When a neutral Mg-on-Na antisite (site 3 of 4) in Na4MgSi2Se6 (C2) (26-atom cell, from the pure elements) is calculated with PBEsol, the formation energy is 1.60 eV.